Calculated properties

When CuPt-ordered InSb₀.₅As₀.₅ (11-20) (8.9 Å thin film) is calculated with PET-MAD-S 1.6 (machine-learned potential), the surface formation energy is 0.47 J/m2.
When rocksalt titanium nitride (110) (6.0 Å thin film) is calculated with DFT-PBEsol (remark: doubtful: it includes the strain energy of another functional's geometry), the surface formation energy is 3.03 J/m2.
When AgTe3 (Im-3m) is calculated with DFT (r2SCAN), the ΔEf is 0.00 eV/atom.
We ran DFT (r2SCAN) on substitutional B on the Sn site (BSn) (next to 1 C) in CGeSn₂ (Cm, #8) (site fraction 1/18) and found that its ΔE_sub is 0.29 eV.
When neutral antisite Hf on the Ti sublattice (HfTi) (site 1 of 2) in ordered Hf₀.₂₅Ti₀.₇₅O₂ (Cmmm, #65) (24-site supercell) is calculated with TPSS, the calculated maximum bandgap in the neighbourhood of the Fermi energy is 2.284 eV and the calculated occupied-unoccupied gap is 2.284 eV.
When zincblende aluminum antimonide (110) (4.4 Å thin film) is calculated with HSE06@PBE, the VBM depth below vacuum is 5.49 eV. Experimentally, it has an ionisation energy of 5.22 eV (single crystal, (110) face, 2e+17 carriers per cm³, 300 K, p-type, photoemission threshold).
We ran PBE+D3(BJ) on an ultrathin sheet of ordered NiS₀.₅Te₀.₅ (R3m, #160) (2L) (remark: doubtful) and found that its vacuum work function is 5.12 eV.
We ran DFT (r2SCAN) on a neutral C interstitial (Cᵢ) in intermetallic TiMo₆ (P-1, #2) (in the titanium-rich limit, using a cell of 28 atoms) and found that its formation energy E_f is 0.70 eV.